Task: estimate the SCAN+rVV10 result for Cr_Te (site 3 of 3) in α-As2Te3 (C2/m) (substitution level 1/18) (remark: doubtful: the moment doesn't fit the electron count, so bands are partly filled on this k-mesh).
Answer: cell spin magnetic moment 2.953 μ_B and maximum local spin moment 3.481 μ_B

Task: estimate the PET-OMAD-S (machine-learned potential) result for La2Zn2In (P4/mbm).
Answer: C44 35.07 GPa, Poisson's ratio (Voigt–Reuss–Hill average) 0.311, polycrystalline P-wave velocity 3.544 km s⁻¹, polycrystalline shear wave velocity 1.855 km s⁻¹ and θD^el 213.9 K

Task: estimate the r2SCAN result for a neutral Cl vacancy in Cs2AgCl (Cmcm) (40-atom cell).
Answer: average nearest-neighbor outward relaxation at the defect site 0.080 Å and displacement d_max of the most displaced host atom 0.102 Å

Task: estimate the r2SCAN result for neutral V_Ga (site 4 of 5) in Ga5AlAs5Sb (Pm) (relative to the pure elements, supercell of 24 atoms) (remark: doubtful).
Answer: formation energy E_f 2.53 eV